| formula | system | method | remark | result |
|---|---|---|---|---|
| the reaction Ru(C2H5)Cp(CO)2* + H* → Ru(C2H5)(CO)2* + CpH* on Ru(0001) | - | r2SCAN+rVV10//rev-vdW-DF2 | this method puts whole depositions too far uphill | reaction energy (each species adsorbed separately) -0.59 eV |
| amorphous HfO₂ with 6.7×10¹⁴ OH/cm² | reaction [C4H9S]* + Ru(EtCp)2 → EtCp* + [C4H9S]Ru(EtCp) (Ru(EtCp)2 = bis(ethylcyclopentadienyl)ruthenium) at a full inhibitor layer of butanethiol (bound by BuSH + OH* → C4H9S* + H2O; 3.3 per nm²), less one molecule per cell,, 1.19 nm² of surface per supercell | ωB97M-V//r2SCAN+rVV10 | not checked against measurements; one patch of a glass that a learned potential made; the separated products may be too high | reaction energy (from the separated reactants to the separated products) 3.25 eV |
| reaction Mo(N(CH3)2)2(NH3)* → Mo(HN(CH3)2)(N(CH3)2)(NH2)* on Mo/N-terminated β-Mo2N(001) | - | rev-vdW-DF2 | this method puts whole depositions too far uphill | reaction energy (each species adsorbed separately) -0.05 eV |
| formation of Al(N(CH₃)₂)2* and F* from Al(N(CH₃)₂)2F* on the RuAl(100) slab terminated by Al atoms | - | optB88-vdW//rev-vdW-DF2 | this method puts whole depositions too far uphill | reaction energy (each species adsorbed separately) 0.89 eV |
| Si(100)-(2×1), with one Cl on each dimer atom | etch step (*Si)2SiCl2 → the surface without it + SiCl2(g) (SiCl2 leaving; once the site has reacted with 1 HCl), 1.18 nm² cell | RPBE//r2SCAN+rVV10 | not checked against measurements; includes the strain of a crowded layer | reaction energy (to the adsorbed products, before desorption) 1.58 eV |
| bare (110) face of tungsten | reaction Mo(CO)6 → Mo(CO)5* + CO* at a full inhibitor layer of butanal (bound by butanal → C4H7O* + ½ H2; 4.0 per nm²), less one molecule per cell,, 1.48 nm² of surface per supercell | rev-vdW-DF2//r2SCAN+rVV10 | not checked against measurements | reaction energy (from the separated reactants to the adsorbed products) -2.70 eV |
| conversion of adsorbed Mo(CH₂CHCH₂)₂ and adsorbed hydrogen into adsorbed Mo(CH₂CHCH₂) and adsorbed CH₃CHCH₂ on Mo(110) | - | RPBE//rev-vdW-DF2 | this method puts whole depositions too far uphill | reaction energy (each species adsorbed separately) 0.65 eV |
| loss of one H atom from adsorbed CH₃NCH₂ to the Al/Co-terminated CoAl(110) surface, leaving CH₃NCH* and H* | - | RPBE//rev-vdW-DF2 | not checked against measurements | reaction energy (each species adsorbed separately) -0.54 eV |
| the reaction BHOC(CH3)(CHC(CH3)(O))* → acac* + BH* on Ir(211) | acac: acetylacetonate | rev-vdW-DF2 | not checked against measurements | reaction energy (each species adsorbed separately) -0.40 eV |
| CH₂N(ads) → HCN(ads) + H(ads) on Si-terminated tetragonal MoSi₂(112) | - | optB88-vdW//rev-vdW-DF2 | not checked against measurements; the surface itself rearranges | reaction energy (each species adsorbed separately) 0.06 eV |
| a-Si₂N₂O (NH₂: 1.7 nm⁻², OH: 3.4 nm⁻², NH: 3.4 nm⁻²) | reaction NH2* + BuSH → SBu* + NH3 (BuSH = butanethiol), 1.18 nm² of surface per supercell | HSE06-D3(BJ)//r2SCAN+rVV10 | not checked against measurements; its edge-sharing tetrahedra may be unusually reactive; one patch of a glass that a learned potential made; the gaseous product is hardly bound there; the slab has a lower form | reaction energy (from the separated reactants to the adsorbed products) -0.44 eV |
| Cu₂O(100) with bridging OH at an areal density of 5.6/nm², standing in for copper's native oxide | reaction O-H* + Mo(NtBu)2(NMe2)2 → O-Mo(NtBu)2(NMe2)* + HNMe2 (Mo(NtBu)2(NMe2)2 = bis(tert-butylimido)bis(dimethylamido)molybdenum), 1.43 nm² of surface per supercell | r2SCAN+rVV10 | not checked against measurements | reaction energy (from the separated reactants to the adsorbed products) -2.07 eV; reaction energy (from the separated reactants to the separated products) -1.51 eV; desorption energy of the gaseous product 0.56 eV |
| TiN(111) slab with NH groups filling all the positions that would continue the N sublattice | reaction N-H* + HfCl4 → N-HfCl3* + HCl, 0.93 nm² of surface per supercell | RPBE//r2SCAN+rVV10 | not checked against measurements | reaction energy (from the separated reactants to the adsorbed products) 0.01 eV; reaction energy (from the separated reactants to the separated products) 0.05 eV; desorption energy of the gaseous product 0.05 eV |
| amorphous SiO₂ with 4.1×10¹⁴ OH/cm² | reaction [C2H3O2]* + Ru(acac)3 → acac* + [C2H3O2]Ru(acac)2 (Ru(acac)3 = tris(acetylacetonato)ruthenium) at a full inhibitor layer of acetic acid (bound by AcOH + OH* → C2H3O2* + H2O; 3.4 per nm²), 1.45 nm² of surface per supercell | HSE06-D3(BJ)//r2SCAN+rVV10 | not checked against measurements; one patch of a glass that a learned potential made; the slab has a lower form | reaction energy (from the separated reactants to the adsorbed products) 0.95 eV; reaction energy (from the separated reactants to the separated products) 0.62 eV |
| dissociation of adsorbed SiH₂Br₂ into SiH₂Br* and Br* on Si-terminated Mo₃Si(110) | - | RPBE//rev-vdW-DF2 | not checked against measurements | reaction energy (each species adsorbed separately) -0.04 eV |
| SiCl₃CH₃(ads) → SiCl₂CH₃(ads) + Cl(ads) on TiSi(210) (Si termination, b < c < a setting) | - | optB88-vdW//rev-vdW-DF2 | not checked against measurements | reaction energy (each species adsorbed separately) -1.40 eV |